Calculated properties

crystal  case  functional  remark  result
amorphous Co86Zr8B6  -  r²SCAN  a learned potential made the glass; this method failed its lab check  vibrational contribution to the thermal conductivity at room temperature 0.89 W/(m·K)
glassy Pb–O–Ga (27.3 at.% Pb, 54.5 at.% O and 18.2 at.% Ga)  -  r2SCAN+rVV10  a learned potential made the glass  Cahill–Pohl κ_min at room temperature 0.44 W/(m·K); high-temperature k_min from the Cahill model 0.45 W/(m·K); speed of sound (longitudinal) 2.70 km/s; S-wave velocity 1.44 km/s
glassy GeSiTeSe (atomic ratio Ge:Si:Te:Se = 34:19:9.4:37.6)  -  a learned potential  -  volumetric mass density 4.163 g/cc; number of atoms per unit volume 34.957 atoms/nm³; mean number of nearest neighbours per atom 3.064
amorphous Zr59Hf41 oxide  -  r2SCAN+rVV10  a learned potential made the glass  density d 7.12 g/cc
glassy Al–Si–P–O (16.9 at.% Al, 12.7 at.% Si, 5.6 at.% P and 64.8 at.% O)  -  r2SCAN+rVV10  a learned potential made the glass  volumetric mass density 2.526 g/cc; Young's modulus of elasticity 79.404 GPa; average cation coordination 4.111; mean bond length ⟨d⟩ 1.681 Å; formation energy per atom (E_form) -2.952 eV per atom
amorphous Si4O5N2  F on O's site  HSE06  this method missed its lab check in oxides; a learned potential made the glass; HSE06 spreads holes too much in silica; only 2 of 6 sites gave a value  SD of vertical charge transition level from E_VBM across defect sites (q: +1 → 0) 0.77 eV
amorphous Ge27S50Te23  -  r2SCAN+rVV10  a learned potential made the glass; this method failed its lab check; its conductivities tend to be low  harmonic (Allen-Feldman) thermal conductivity at 100 K 0.128 W/(m·K); harmonic (Allen-Feldman) thermal conductivity at 150 K 0.141 W/(m·K); harmonic (Allen-Feldman) thermal conductivity at 200 K 0.148 W/(m·K); harmonic (Allen-Feldman) thermal conductivity at 250 K 0.152 W/(m·K); harmonic (Allen-Feldman) thermal conductivity at 400 K 0.157 W/(m·K); harmonic (Allen-Feldman) thermal conductivity at 500 K 0.158 W/(m·K)
glassy GeAsSe (atomic ratio Ge:As:Se = 42:28:30)  -  r2SCAN+rVV10  a learned potential made the glass; its conductivities tend to be high  Cahill–Pohl κ_min at room temperature 0.41 W/(m·K); high-temperature k_min from the Cahill model 0.43 W/(m·K); speed of sound (longitudinal) 3.12 km/s; S-wave velocity 1.77 km/s